According to r²SCAN-D4/SMD//B3LYP-D4, H<sub>2</sub>O<sub>2</sub>-induced Si–Ge bond oxidation with F⁻ participation in aqueous medium for a cluster mimicking SiGe (SiH<sub>2</sub>(OH)-GeH<sub>3</sub>) (3 additional explicit water molecules, 1 M preassociated etchant, stepwise oxidation) (remark: this method missed its lab check; ωB97M-V's barriers for Ge and SiGe are far above those from measured etch rates) has a Gibbs energy barrier at 25 °C (largest rise from the reactants or any minimum reached first) of 42.5 kJ/mol and a log10 of the Eyring rate per bond in s⁻¹ (25 °C, 1 mol/L of preassociated etchant) of 5.3.

According to r2SCAN, a near-interface N dangling bond back-bonded to two Si for Si<sub>3</sub>N<sub>4</sub> on polar Al<sub>0.25</sub>Ga<sub>0.75</sub>N faces (amorphous Si<sub>3</sub>N<sub>4</sub> on Al<sub>0.25</sub>Ga<sub>0.75</sub>N(000-1) (N face), interface no. 2, 4.6 Å from the interface into the Si<sub>3</sub>N<sub>4</sub>) (remark: one site in one model; the same calculation in HSE06 missed its lab check) has a transition level above valence band of Al0.25Ga0.75N (0/-1) of 1.07 eV.

According to LAK on r²SCAN geometries, an O atom (bonded to 2 In and 2 Zn; 3.67 Å from the defect) at an O vacancy (charge +2; the missing O was bonded to 2 In and 2 Zn; nearest metals Zn at 2.1 Å, Zn at 2.2 Å, In at 2.3 Å, In at 2.8 Å and In at 3.3 Å) in amorphous In-Zn oxide (In:Zn = 1:1) (remark: such values missed their lab check; a learned potential made the glass) has a quadrupole coupling C_Q of ¹⁷O of 1.40 MHz.

At the r²SCAN+rVV10//rev-vdW-DF2 level, H loss from Si<sub>3</sub>H<sub>8</sub>* to give SiH<sub>3</sub>SiHSiH<sub>3</sub>* and H* on the Si-terminated (10-12) facet of NbSi<sub>2</sub> already carrying 9.1 Cl adatoms per nm² (surface cell area 1.53 nm²) (remark: not checked against measurements; the surface itself rearranges; an adsorbed state may be short-lived; it may split as it lands; the layer rearranges into a lower form than its reference; the layer rearranges into a higher form than its reference, and a lower one may exist; the layer has a lower arrangement that the search missed; the search may have missed a lower arrangement of the layer; may include a further rebuilding of the surface) shows a reaction energy (each species adsorbed separately) of 0.19 eV.